crystal	space group	method	mean atomic volume [Å³/atom]
PbSnCS	P3m1, trigonal	DFT-LDA	22.5